Simulation summary

Crystal & Space group & System & Functional & Remark & Formation energy [eV/atom] & experiment \\
\hline
Hg2As3I & No. 15 & - & PET-OMat-S (machine-learned potential) & - & -0.09 & - \\
SrCdF4 & No. 166 & - & GGA-PBEsol & - & -3.05 & - \\
PbSi3C2Ge2 & No. 6 & - & PW91 & doubtful: it includes the strain energy of another functional's geometry & 0.38 & - \\
GeSb2Te4 & No. 160 & nanosheet, number of layers: 1 & PET-OMat-S (machine-learned potential) & doubtful: it includes the strain energy of another functional's geometry & -0.10 & - \\
ZnAlInSe4 & No. 82 & - & LDA & - & -0.70 & - \\
ordered Ga0.6Al0.4As0.2Sb0.8 & No. 44 & - & GGA-PBEsol & - & -0.13 & - \\
ordered Cd0.5Zn0.5S0.75Te0.125Se0.125 & No. 42 & - & GGA-PBE & - & -0.64 & - \\
TiTaSi4 & C2/m & - & GGA-PBEsol & - & -0.52 & - \\
ordered Zn0.75Cd0.25S0.75Se0.25 & No. 38 & - & MACE-MPA-0 (machine-learned potential) & - & -0.71 & - \\
Mn3Co2Ni7 & P2/m & - & r²SCAN & - & -0.16 & - \\
TiPdSi2 & No. 26 & - & GGA-PBEsol & - & -0.56 & - \\
TiHfNbC3 & No. 156 & - & SCAN & doubtful: it includes the strain energy of another functional's geometry & -0.94 & - \\
ordered Cd0.5Mg0.125Zn0.375Te & No. 119 & - & PBE+rVV10L & doubtful: it includes the strain energy of another functional's geometry & -0.43 & - \\
ordered Sn0.5Si0.5O2 & No. 4 & - & MACE-MPA-0+D3(BJ) (machine-learned potential) & - & -2.27 & - \\
ScH2Cl & No. 191 & - & PET-OMat-S (machine-learned potential) & - & -1.03 & - \\
TiTaSi2 & No. 187 & - & SCAN & - & -0.35 & - \\
Zn3S2Te & R3 & - & SevenNet-0 (machine-learned potential) & - & -0.64 & - \\
alpha-quartz GeO2 & P3221 & - & MACE-MPA-0+D3(BJ) (machine-learned potential) & - & -1.83 & formation enthalpy -552.3 kJ/mol (hexagonal, 298 K) \\
B20 CoSi & No. 198 & - & rSCAN & doubtful: it includes the strain energy of another functional's geometry & -0.47 & formation enthalpy -100.42 kJ/mol \\
Zr2SnGeO8 & I-42m & - & LDA & - & -2.82 & - \\
ordered Ta0.5Nb0.5P & No. 7 & - & GGA-PBEsol & doubtful: it includes the strain energy of another functional's geometry & -1.07 & - \\
ordered AlAs0.5Sb0.5 & No. 156 & - & GGA-PBEsol & - & -0.23 & - \\
theta-Al2O3 & - & - & MACE-MPA-0+D3(BJ) (machine-learned potential) & - & -3.23 & Al2O3 (corundum, R-3c): formation enthalpy -1675.7 kJ/mol (single crystal, 298.15 K, combustion calorimetry) \\
Au2CuSn3 & No. 164 & - & r²SCAN & doubtful: it includes the strain energy of another functional's geometry & -0.10 & - \\